{"compound": "SrSi6N8", "space_group": "Imm2", "system": "p-type transport", "method": "r²SCAN+SOC", "S (900 K, doping 1e+18 cm⁻³) [uV/K]": 791, "S (900 K, doping 1e+19 cm⁻³) [uV/K]": 593, "S (900 K, doping 1e+20 cm⁻³) [uV/K]": 394, "S (900 K, doping 1e+21 cm⁻³) [uV/K]": 196}
{"compound": "CH3NH3AsO2·H2O", "space_group": "P2_1", "system": "p-type transport", "method": "r²SCAN+SOC", "S (900 K, doping 1e+18 cm⁻³) [uV/K]": 684, "S (900 K, doping 1e+19 cm⁻³) [uV/K]": 485, "S (900 K, doping 1e+20 cm⁻³) [uV/K]": 287, "S (900 K, doping 1e+21 cm⁻³) [uV/K]": 94}
{"compound": "gamma-Si3N4", "space_group": "Fd-3m", "system": "holes", "method": "r²SCAN+SOC", "S (900 K, doping 1e+18 cm⁻³) [uV/K]": 837, "S (900 K, doping 1e+19 cm⁻³) [uV/K]": 639, "S (900 K, doping 1e+20 cm⁻³) [uV/K]": 441, "S (900 K, doping 1e+21 cm⁻³) [uV/K]": 244}
{"compound": "La3BiO7", "space_group": "Cmcm", "system": "p-type transport", "method": "r²SCAN+SOC", "S (900 K, doping 1e+18 cm⁻³) [uV/K]": 762, "S (900 K, doping 1e+19 cm⁻³) [uV/K]": 564, "S (900 K, doping 1e+20 cm⁻³) [uV/K]": 366, "S (900 K, doping 1e+21 cm⁻³) [uV/K]": 176}